compound	symmetry	method	result
C5H6O7U	#4	r2SCAN+rVV10	VB effective density of states at 300 K 1.3e+21 cm⁻³; valence-band separation Ev1 − Ev2 0.00 eV
C7H7N2NdO8	#2	r2SCAN+rVV10	VB effective density of states at 300 K 1.5e+21 cm⁻³; valence-band separation Ev1 − Ev2 0.03 eV
K3Tl3CrBr8	#12	r2SCAN+U+rVV10	VB effective density of states at 300 K 2.4e+20 cm⁻³; ΔE to next VB (same spin) 0.72 eV; magnitude of the VBM offset between spin channels 0.96 eV
LiCuMnO4	#74	r2SCAN+U	VB effective density of states at 300 K 4.2e+19 cm⁻³; ΔE to next VB (same spin) 0.21 eV; magnitude of the VBM offset between spin channels 0.68 eV